Simulation summary

[CCSD(T)//ωB97X-D3(BJ)] gas-phase dissociative ionization e⁻ + Me2S2 → CH3SS⁺ + CH3 + 2 e⁻, parent molecule: dimethyl disulfide (remark: not checked against measurements): reaction threshold energy from thermochemistry at 0 K = 11.04 eV
[r2SCAN+rVV10] CH₄ on OH-terminated hexagonal La₂O₃(0001) with 10.0 OH per square nanometre, molecularly adsorbed at 0.83 per nm² (remark: one of several forms of this termination; the surface is metastable, as it has a lower form): Q_Bader(adsorbate), net = -0.01 e, change in vacuum level on adsorption = 0.01 eV
[ωB97X-D3(BJ)] gaseous SiH2F(NsBu2)⁺, doublet, cation of: (di-sec-butylamino)fluorosilane: angle H-Si-H = 115 degrees, minimum bond angle θ(H–Si–N) = 106 degrees, maximum H-Si-N angle = 108 degrees
[r2SCAN+rVV10] HfF4(100), top Hf atom (originally bonded to 6 F) carrying 2 Me2amd (the surface has 2 F fewer; Me2amd = N,N'-dimethylacetamidinate), 1.52 nm² cell (remark: a state may be metastable): Bader net atomic charge (NAC) of Hf = 2.82 e, total ligand charge from Bader analysis = -1.00 e, outward relaxation of the Hf atom = 0.01 Å, shortest bond length between the Hf atom and the surface = 2.06 Å, number of remaining Hf–surface bonds = 5